Calculated properties

| compound | space group | case | method | WGP ER (λ = 365 nm) [dB] | 365 nm transmittance as a wire-grid polarizer [%] |
|---|---|---|---|---|---|
| Sn3InAs | P-42m, tetragonal | - | Meep, on r²SCAN | 47.3 | 61 |
| Pd3NiO6 | R3, rhombohedral | - | Meep, on r²SCAN+U with the gap of HSE06 | 35.5 | 63 |
| CdSb2Se2S2 | R-3m, rhombohedral | gap: own, wavelength: 365, period: 100, width: 30, height: 150 | Meep, on r²SCAN+D4 | 48.1 | 60 |
| Ca6CBi2O | Fm-3m, cubic | - | Meep, on r²SCAN with the gap of HSE06 | 33.2 | 64 |
| Al3Mo4Ge5 | P1, triclinic | gap: HSE06, wavelength: 365, period: 100, width: 30, height: 150 | Meep, on r²SCAN | 57.2 | 58 |
| Sr4V3O10 | I4/mmm | - | Meep, on r²SCAN | 9.8 | 76 |
| RuMn7O16 | Cmmm, orthorhombic | - | Meep, on r²SCAN+U | 26.5 | 66 |
| Mo2AlGe3 | P4mm | - | Meep, on r²SCAN | 48.3 | 58 |
| IrCu2O5 | C2/c, monoclinic | - | Meep, on r²SCAN | 10.1 | 62 |
| La2Te5 | Cmcm, orthorhombic | - | Meep, on r²SCAN+rVV10 | 22.0 | 68 |
| CdBi2Se4 | R-3m, rhombohedral | - | Meep, on r²SCAN+D4 with the gap of HSE06 | 48.9 | 58 |
| Ga2In4Sr3As6 | P2/m, monoclinic | - | Meep, on r²SCAN with the gap of HSE06 | 45.9 | 59 |
| ThRu3C | Pm-3m | - | Meep, on r²SCAN+rVV10 | 41.6 | 60 |
| CdHg2Se2S | Cmc21, orthorhombic | - | Meep, on r²SCAN+rVV10 with the gap of HSE06 | 13.9 | 75 |
| Pd4CuO5 | Cccm, orthorhombic | gap: HSE06, wavelength: 365, period: 100, width: 30, height: 150 | Meep, on r²SCAN+U | 20.1 | 66 |
| AlCuGe2P4 | I-4, tetragonal | - | Meep, on r²SCAN with the gap of HSE06 | 31.2 | 63 |
| Be4RuSi | F-43m, cubic | - | Meep, on r²SCAN | 47.7 | 59 |
| Re2TaTi | R-3m, rhombohedral | gap: HSE06, wavelength: 365, period: 100, width: 30, height: 150 | Meep, on PBEsol | 48.1 | 59 |
| Sc4As3Se | Pm-3m | - | Meep, on r²SCAN | 27.5 | 66 |
| Bi5Ge2O12 | C2/m, monoclinic | - | Meep, on r²SCAN | 4.8 | 88 |
| Ni3CuO7 | P-1, triclinic | - | Meep, on r²SCAN with the gap of HSE06 | 29.7 | 62 |
| NiCoZr2GeSb | R3m, rhombohedral | - | Meep, on r²SCAN with the gap of HSE06 | 52.1 | 55 |
| 3R-tantalum disulfide | - | - | Meep, on r²SCAN | 15.1 | 75 |
| Mg3BiN | Pm-3m | gap: own, wavelength: 365, period: 100, width: 30, height: 150 | Meep, on r²SCAN | 58.4 | 57 |